Computed values

Compound; Space group; Theory; ΔH_f [eV atom⁻¹]
K₂Na₂SSe; P4mm; DFT-PBEsol; -0.9